According to DFT (r2SCAN), MnFe2SiN4 (C2) has an avg. altermagnetic splitting ΔE_avg of 0.052 eV and a stabilization energy of the best altermagnetic state over the best non-altermagnetic state of 15.9 meV per magnetic atom.
According to r2SCAN+U, KCoO2 (I-42d) has an avg. altermagnetic splitting ΔE_avg of 0.012 eV and a stabilization energy of the best altermagnetic state over the best non-altermagnetic state of 62.0 meV per magnetic atom.
At the r2SCAN+U level, rutile MnF2 (P42/mnm) shows an avg. altermagnetic splitting ΔE_avg of 0.058 eV and a stabilization energy of the best altermagnetic state over the best non-altermagnetic state of 5.1 meV per magnetic atom.
According to DFT (r2SCAN), LiCuFe2S4 (Fmm2) has an avg. altermagnetic splitting ΔE_avg of 0.087 eV and a stabilization energy of the best altermagnetic state over the best non-altermagnetic state of 6.1 meV per magnetic atom.
According to DFT (r2SCAN), FeO(OH) (Fdd2) has an avg. altermagnetic splitting ΔE_avg of 0.109 eV and a stabilization energy of the best altermagnetic state over the best non-altermagnetic state of 80.5 meV per magnetic atom.
According to r2SCAN+U, MnCl2 (Pnnm) has an avg. altermagnetic splitting ΔE_avg of 0.091 eV and a stabilization energy of the best altermagnetic state over the best non-altermagnetic state of 13.1 meV per magnetic atom.
According to DFT (r2SCAN), TlFeS2 (Ima2) has an avg. altermagnetic splitting ΔE_avg of 0.080 eV and a stabilization energy of the best altermagnetic state over the best non-altermagnetic state of 94.6 meV per magnetic atom.